Simulation summary

PBEsol run on monoclinic RuBi2FeO6 (C2/m) finished: total magnetic moment per atom = 0.4 μB/atom
PBEsol run on rhombohedral In2SbBi (R3m), biaxial ε∥ = +1.6%, (0001) plane finished: a-axis lattice constant = 4.757 Å, c = 22.67 Å, ρ = 6.284 g cm⁻³, average distance from each atom to its closest neighbor = 2.863 Å, min. Bi–1NN distance = 2.908 Å, distance from Bi to its farthest first-shell neighbor = 2.909 Å
PBEsol run on ZrTaNbN3 (Amm2), +0.75% uniaxial strain along [100] finished: distance from Zr to its farthest first-shell neighbor = 2.296 Å, mean transverse strain ε_trans = -0.163 %
PBEsol run on Mg3Cd5S7Se (P3m1) finished: ρ = 4.021 g cm⁻³, average distance from each atom to its closest neighbor = 2.488 Å, a-axis lattice constant = 4.103 Å, c = 26.58 Å, average of the 4 shortest interatomic distances from the Cd site = 2.532 Å
PBE+D3(BJ) run on rhombohedral GeC (R-3m), at a pressure of 4.5 GPa (remark: doubtful) finished: calculated direct band gap = 0.484 eV
HSE06 run on SnSiO4 (Cmmm) finished: calculated VBM–CBM gap = 4.0 eV
PET-OMat-S (machine-learned potential) run on cubic Ni2AgAl (Fm-3m) (remark: without LO-TO splitting) finished: top zone-centre optical mode = 265 cm-1
PBE run on orthorhombic NaFeF3 (Cmcm), (010)-layered antiferromagnetic order finished: total magnetic moment per atom = 0.0 μB/atom